Calculated properties

According to HSE06-D3(BJ) on r2SCAN+rVV10 geometries, a bilayer of α-In2Se3 (fourfold side down) on α-In2Se3 (fourfold side up) in AcBbA AbBcA stacking (under a vertical pressure of 1 GPa, sites lettered from the bottom, anions in capitals) (remark: not checked against measurements; a layer's own planes slip at some shifts, so it may keep its form only by symmetry; sensitive to the layer spacing, which this method didn't relax) has an energy (enthalpy) relative to AcBbA BcCaB stacking of 210.18 meV per unit cell.